Calculated properties

TiRh<sub>4</sub>Zn<sub>2</sub>Ge in #107
functional: DFT-HSE06
remark: doubtful: it includes the strain energy of another functional's geometry
energy relative to the P4/mmm ordering with 100% unlike pairs: -13.79 meV/atom

Ti<sub>2</sub>Co<sub>4</sub>GaAl in #123, P4/mmm ordering, 67% unlike pairs
functional: PET-OMat-S (machine-learned potential)
energy relative to the P4/mmm ordering with 100% unlike pairs: 84.21 meV/atom